{"formula": "Ta2W2Se6TeS", "sg": "Cm", "xc": "PET-OMat-S (machine-learned potential)", "remark": "doubtful: it includes the strain energy of another functional's geometry", "energy of mixing from TaWSe3Te and TaWSe3S in the Pm structure [meV/atom]": -0.250}